DFT results

With HSE06, we obtain for Al2Se3S2 [Cm] (-2% uniaxial strain along [010]) (remark: doubtful) a hole mass (harmonic mean over directions) of 0.978 m_e.
Calculations on trigonal ordered Mg2Sn0.5Si0.5O4 [#156] with r2SCAN yield a formation energy of -2.68 eV per atom.
Calculations on Ir2Ni2Cu2AlGa5 [I4mm] (at 4 GPa) with r2SCAN yield a volume of 12.7 Å³ per atom.
Calculations on orthorhombic Cr3Au [#65] with SevenNet-0 (machine-learned potential) (remark: not the ground state) yield a lowest optical phonon at the zone centre (negative if imaginary) of 60.17 cm⁻¹.
Calculations on trigonal KAgMnCl6 [#149] with r2SCAN+rVV10 (remark: doubtful) yield an electron effective mass of 3.38 electron masses.
Calculations on monoclinic C20H14N2S6 [#14] (under 4.5 GPa) with PET-MAD-S 1.6+D3(BJ) (machine-learned potential) (remark: without LO-TO splitting) yield a highest zone-center phonon of 3216 cm⁻¹.
Calculations on In5AlP5As [P3m1] with PBEsol yield an electron effective mass of 0.06 electron masses.
Calculations on orthorhombic NbW5Mo [#42] with r2SCAN yield a lattice constant a of 3.178 Å, a lattice constant b of 4.498 Å, a lattice constant c of 31.57 Å, a density of 16.31 g/cm³, a mean distance to the nearest neighbour of 2.735 Å and a shortest distance from W to its first shell of neighbours of 2.729 Å.